amorphous SiO2 with 1.4 free OH per nm², etch step (*O)3SiF + HF(g) + HF(g) → (*O)2SiF2 + *OH + HF(g) (HF breaking the Si-O back bond, with a second HF as the proton's relay), at the Si that starts bonded to F at 1.58, O at 1.62, O at 1.64 and O at 1.66 Å, whose 1.66 Å bond breaks, 1.45 nm² cell | transition-state theory on HSE06-D3(BJ)//r2SCAN+rVV10 with a ωB97M-V cluster correction (remark: r2SCAN+rVV10 missed its lab check on barriers; a lower adsorbed state, with the proton already passed, may exist; one patch of a glass that a learned potential made; one site of one small amorphous model; the surface is metastable, as it has a lower form) | log10 of the rate constant of crossing the barrier in s⁻¹ (from the adsorbed state, 25 °C) -4.7 | log10 of the rate constant of crossing the barrier in s⁻¹ (from the adsorbed state, 250 °C) 2.8 | log10 of the rate constant of crossing the barrier in s⁻¹ (from the adsorbed state, 600 °C) 6.7